First-principles data

[r2SCAN + Boltzmann transport] bcc Mo(211) roughened by 0.5 monolayer of its own atoms on random lattice sites, mean of 2 samples, 146 Å² surface cell (remark: this method missed its lab check): diffuseness 1 - p of electron scattering (share of drift momentum lost, 0 if specular) = 0.771, added resistivity times thickness per surface of a thick film (averaged over current directions) = 8.85 μΩ cm nm, added resistivity times thickness per surface of a thick film (current along [1-1-1]) = 7.55 μΩ cm nm, added resistivity times thickness per surface of a thick film (current along [01-1]) = 10.14 μΩ cm nm
[r2SCAN + Boltzmann transport] Al-terminated L12 Al3Li(100) with a flat, clean surface, primitive surface cell (remark: this method missed its lab check on pure metals): diffuseness 1 - p of electron scattering (share of drift momentum lost, 0 if specular) = 0.069, added resistivity times thickness per surface of a thick film = 1.06 μΩ cm nm, diffuseness 1 - p of electron scattering (share of drift momentum lost, 0 if specular) (before relaxation) = 0.069, added resistivity times thickness per surface of a thick film (if it were fully diffuse) = 15.39 μΩ cm nm
[r2SCAN + Boltzmann transport] C54 TiSi2(001) with one adsorbed Cl atom per cell, 157 Å² surface cell, with a the shortest axis and c the longest (remark: this method missed its lab check on pure metals; the bare face reconstructs in this cell): diffuseness 1 - p of electron scattering (share of drift momentum lost, 0 if specular) = 0.465, added resistivity times thickness per surface of a thick film (averaged over current directions) = 7.63 μΩ cm nm, added resistivity times thickness per surface of a thick film (current along [100]) = 7.57 μΩ cm nm, added resistivity times thickness per surface of a thick film (current along [010]) = 7.70 μΩ cm nm, diffuse-scattering cross-section per defect = 31.7 Å², rise in resistivity times thickness over the clean surface's, scaled to one defect per nm² = 5.21 μΩ cm nm
[PBEsol+SOC + Boltzmann transport] P21/m AuAl(010) with 8.1 O atoms per nm², deposited at random and annealed, mean of 2 samples, 160 Å² surface cell, cell with β = 92° (remark: the same calculation in r2SCAN missed its lab check on pure metals; a wider cell would probably scatter more): diffuseness 1 - p of electron scattering (share of drift momentum lost, 0 if specular) = 0.690, added resistivity times thickness per surface of a thick film (averaged over current directions) = 14.46 μΩ cm nm, added resistivity times thickness per surface of a thick film (current along [100]) = 18.85 μΩ cm nm, added resistivity times thickness per surface of a thick film (current perpendicular to [100]) = 10.08 μΩ cm nm
[r2SCAN + Boltzmann transport] (111)-oriented FCC copper surface with roughness from 0.25 ML of random on-lattice Cu adatoms, mean of 2 samples, 89 Å² surface cell (remark: this method missed its lab check): diffuseness 1 - p of electron scattering (share of drift momentum lost, 0 if specular) = 0.531, added resistivity times thickness per surface of a thick film = 6.19 μΩ cm nm
[PBEsol+SOC + Boltzmann transport] bcc W(110) roughened by a two-layer-high mound of about one monolayer of its own atoms, 114 Å² surface cell (remark: the same calculation in r2SCAN missed its lab check): diffuseness 1 - p of electron scattering (share of drift momentum lost, 0 if specular) = 0.719, added resistivity times thickness per surface of a thick film (averaged over current directions) = 11.33 μΩ cm nm, added resistivity times thickness per surface of a thick film (current along [001]) = 13.37 μΩ cm nm, added resistivity times thickness per surface of a thick film (current along [1-10]) = 9.29 μΩ cm nm
[PBEsol+SOC + Boltzmann transport] CsCl-type IrAl(110) with an ordered adlayer of one H atom per primitive surface cell, primitive surface cell (remark: the same calculation in r2SCAN missed its lab check on pure metals; the layer's order was imposed; the layer has no moiré or disorder to scatter from): diffuseness 1 - p of electron scattering (share of drift momentum lost, 0 if specular) = 0.187, added resistivity times thickness per surface of a thick film (averaged over current directions) = 8.12 μΩ cm nm, added resistivity times thickness per surface of a thick film (current along [001]) = 0.76 μΩ cm nm, added resistivity times thickness per surface of a thick film (current along [1-10]) = 15.77 μΩ cm nm
[LAK + Boltzmann transport] Al-terminated C2/m CuAl(001) with one adsorbed Cl atom per cell, cut with its top layer 0.22 Å above the next (Al) layer, termination variant 1, 146 Å² surface cell, cell with β = 125° (remark: the same calculation in r2SCAN missed its lab check on pure metals; the bare face reconstructs in this cell): diffuseness 1 - p of electron scattering (share of drift momentum lost, 0 if specular) = 0.604, added resistivity times thickness per surface of a thick film (averaged over current directions) = 14.20 μΩ cm nm, added resistivity times thickness per surface of a thick film (current along [010]) = 10.22 μΩ cm nm, added resistivity times thickness per surface of a thick film (current along [100]) = 18.17 μΩ cm nm, diffuse-scattering cross-section per defect = 4.8 Å², rise in resistivity times thickness over the clean surface's, scaled to one defect per nm² = 1.13 μΩ cm nm
[LAK + Boltzmann transport] fluorite AuAl2(110) with 7.8 O atoms per nm², deposited at random and annealed, mean of 2 samples, 153 Å² surface cell (remark: the same calculation in r2SCAN missed its lab check on pure metals; the bare face reconstructs in this cell): diffuseness 1 - p of electron scattering (share of drift momentum lost, 0 if specular) = 0.868, added resistivity times thickness per surface of a thick film (averaged over current directions) = 15.43 μΩ cm nm, added resistivity times thickness per surface of a thick film (current along [1-10]) = 15.50 μΩ cm nm, added resistivity times thickness per surface of a thick film (current along [001]) = 15.37 μΩ cm nm
[r2SCAN + Boltzmann transport] fcc Al(100) slab with one O adsorbate atom per surface supercell, 128 Å² surface cell (remark: this method missed its lab check): diffuseness 1 - p of electron scattering (share of drift momentum lost, 0 if specular) = 0.288, added resistivity times thickness per surface of a thick film = 3.26 μΩ cm nm, diffuse-scattering cross-section per defect = 27.4 Å², rise in resistivity times thickness over the clean surface's, scaled to one defect per nm² = 3.10 μΩ cm nm
[PBEsol + Boltzmann transport] Al-terminated CsCl-type NiAl(100) roughened by 0.25 monolayer of its own atoms on random lattice sites, mean of 2 samples, 131 Å² surface cell (remark: the same calculation in r2SCAN missed its lab check on pure metals): diffuseness 1 - p of electron scattering (share of drift momentum lost, 0 if specular) = 0.740, added resistivity times thickness per surface of a thick film = 8.49 μΩ cm nm
[PBEsol + Boltzmann transport] MnP-type IrSi(001), Si termination, smooth bare surface, cut with its top layer 0.89 Å above the next (Ir) layer, primitive surface cell (remark: the same calculation in r2SCAN missed its lab check on pure metals): diffuseness 1 - p of electron scattering (share of drift momentum lost, 0 if specular) = 0.669, added resistivity times thickness per surface of a thick film (averaged over current directions) = 52.41 μΩ cm nm, added resistivity times thickness per surface of a thick film (current along [010]) = 0.21 μΩ cm nm, added resistivity times thickness per surface of a thick film (current along [100]) = 104.98 μΩ cm nm, diffuseness 1 - p of electron scattering (share of drift momentum lost, 0 if specular) (before relaxation) = 0.516, added resistivity times thickness per surface of a thick film (if it were fully diffuse) = 78.31 μΩ cm nm
[LAK + Boltzmann transport] Pnma Rh2Si(010) roughened by a half-monolayer strip of its own atoms between two straight steps, steps about 14.7 Å apart, 161 Å² surface cell (remark: the same calculation in r2SCAN missed its lab check on pure metals): diffuseness 1 - p of electron scattering (share of drift momentum lost, 0 if specular) = 0.699, added resistivity times thickness per surface of a thick film (averaged over current directions) = 16.76 μΩ cm nm, added resistivity times thickness per surface of a thick film (current along [100], parallel to the steps) = 21.94 μΩ cm nm, added resistivity times thickness per surface of a thick film (current along [001], across the steps) = 11.61 μΩ cm nm
[PBEsol + Boltzmann transport] fcc iridium (100) surface beneath a thin melt-quenched layer of TaN, layer of 44 atoms per nm², mean of 2 samples, 118 Å² surface cell (remark: the same calculation in r2SCAN missed its lab check; a learned potential made the layer): diffuseness 1 - p of electron scattering (share of drift momentum lost, 0 if specular) = 0.750, added resistivity times thickness per surface of a thick film = 5.50 μΩ cm nm
[LAK + Boltzmann transport] ruthenium (0001) surface (hcp) with one oxygen adatom in each surface cell, 101 Å² surface cell (remark: the same calculation in r2SCAN missed its lab check): diffuseness 1 - p of electron scattering (share of drift momentum lost, 0 if specular) = 0.429, added resistivity times thickness per surface of a thick film = 3.08 μΩ cm nm, diffuse-scattering cross-section per defect = 39.9 Å², rise in resistivity times thickness over the clean surface's, scaled to one defect per nm² = 2.86 μΩ cm nm
[LAK + Boltzmann transport] thin melt-and-quench Si3N4 overlayer on the (211) surface of bcc Mo, layer of 48 atoms per nm², mean of 2 samples, 146 Å² surface cell (remark: the same calculation in r2SCAN missed its lab check; a learned potential made the layer): diffuseness 1 - p of electron scattering (share of drift momentum lost, 0 if specular) = 0.738, added resistivity times thickness per surface of a thick film (averaged over current directions) = 8.75 μΩ cm nm, added resistivity times thickness per surface of a thick film (current along [1-1-1]) = 7.54 μΩ cm nm, added resistivity times thickness per surface of a thick film (current along [01-1]) = 9.95 μΩ cm nm
[LAK + Boltzmann transport] CsCl-type IrAl(110) under a thin melt-quenched TaN layer, layer of 43 atoms per nm², mean of 2 samples, 101 Å² surface cell (remark: the same calculation in r2SCAN missed its lab check on pure metals; a learned potential made the layer; a wider cell would probably scatter more): diffuseness 1 - p of electron scattering (share of drift momentum lost, 0 if specular) = 0.370, added resistivity times thickness per surface of a thick film (averaged over current directions) = 18.05 μΩ cm nm, added resistivity times thickness per surface of a thick film (current along [001]) = 7.90 μΩ cm nm, added resistivity times thickness per surface of a thick film (current along [1-10]) = 28.50 μΩ cm nm
[LAK + Boltzmann transport] θ-CuAl2(110) (Al-terminated) with one Cu_ads per cell, cut with its top layer 1.35 Å above the next (Al) layer, termination variant 1, 163 Å² surface cell (remark: the same calculation in r2SCAN missed its lab check on pure metals): diffuseness 1 - p of electron scattering (share of drift momentum lost, 0 if specular) = 0.414, added resistivity times thickness per surface of a thick film (averaged over current directions) = 5.56 μΩ cm nm, added resistivity times thickness per surface of a thick film (current along [001]) = 4.56 μΩ cm nm, added resistivity times thickness per surface of a thick film (current along [1-10]) = 6.57 μΩ cm nm, diffuse-scattering cross-section per defect = 3.8 Å², rise in resistivity times thickness over the clean surface's, scaled to one defect per nm² = 0.51 μΩ cm nm
[PBEsol + Boltzmann transport] fcc Ir(100) roughened by a two-layer-high mound of about one monolayer of its own atoms, 118 Å² surface cell (remark: the same calculation in r2SCAN missed its lab check): diffuseness 1 - p of electron scattering (share of drift momentum lost, 0 if specular) = 0.898, added resistivity times thickness per surface of a thick film = 6.59 μΩ cm nm
[r2SCAN + Boltzmann transport] Os2Al3-type Ru2Al3(101), Al termination, smooth bare surface, cut with its top layer 0.58 Å above the next (Al) layer, termination variant 1, primitive surface cell (remark: this method missed its lab check on pure metals): diffuseness 1 - p of electron scattering (share of drift momentum lost, 0 if specular) = 1.029, added resistivity times thickness per surface of a thick film (averaged over current directions) = 46.18 μΩ cm nm, added resistivity times thickness per surface of a thick film (current along [010]) = 5.91 μΩ cm nm, added resistivity times thickness per surface of a thick film (current along [10-1]) = 86.39 μΩ cm nm, diffuseness 1 - p of electron scattering (share of drift momentum lost, 0 if specular) (before relaxation) = 1.041, added resistivity times thickness per surface of a thick film (if it were fully diffuse) = 44.86 μΩ cm nm
[PBEsol + Boltzmann transport] fcc Rh(111) with one adsorbed Si atom per cell, 100 Å² surface cell (remark: the same calculation in r2SCAN missed its lab check): diffuseness 1 - p of electron scattering (share of drift momentum lost, 0 if specular) = 0.740, added resistivity times thickness per surface of a thick film = 3.86 μΩ cm nm, diffuse-scattering cross-section per defect = 11.8 Å², rise in resistivity times thickness over the clean surface's, scaled to one defect per nm² = 0.61 μΩ cm nm
[PBEsol + Boltzmann transport] fluorite CoSi2(211) with a flat, clean surface, primitive surface cell (remark: the same calculation in r2SCAN missed its lab check on pure metals): diffuseness 1 - p of electron scattering (share of drift momentum lost, 0 if specular) = 0.529, added resistivity times thickness per surface of a thick film (averaged over current directions) = 9.35 μΩ cm nm, added resistivity times thickness per surface of a thick film (current along [01-1]) = 6.39 μΩ cm nm, added resistivity times thickness per surface of a thick film (current along [1-1-1]) = 12.30 μΩ cm nm, diffuseness 1 - p of electron scattering (share of drift momentum lost, 0 if specular) (before relaxation) = 0.562, added resistivity times thickness per surface of a thick film (if it were fully diffuse) = 17.67 μΩ cm nm
[LAK + Boltzmann transport] hcp Ru(10-10) under a thin melt-quenched Ta layer, layer of 26 atoms per nm², mean of 2 samples, cut with its top layer 0.78 Å above the next, 92 Å² surface cell (remark: the same calculation in r2SCAN missed its lab check; a learned potential made the layer; so thin a layer can crystallize, which makes the result depend on the cell; the samples are probably one ordered structure): diffuseness 1 - p of electron scattering (share of drift momentum lost, 0 if specular) = 0.462, added resistivity times thickness per surface of a thick film (averaged over current directions) = 3.12 μΩ cm nm, added resistivity times thickness per surface of a thick film (current along [1-210]) = 3.63 μΩ cm nm, added resistivity times thickness per surface of a thick film (current along [0001]) = 2.61 μΩ cm nm
[r2SCAN + Boltzmann transport] CsCl-type RuAl(110) roughened by a compact island of about half a monolayer of its own atoms, 101 Å² surface cell (remark: this method missed its lab check on pure metals): diffuseness 1 - p of electron scattering (share of drift momentum lost, 0 if specular) = 0.747, added resistivity times thickness per surface of a thick film (averaged over current directions) = 8.15 μΩ cm nm, added resistivity times thickness per surface of a thick film (current along [001]) = 4.12 μΩ cm nm, added resistivity times thickness per surface of a thick film (current along [1-10]) = 12.17 μΩ cm nm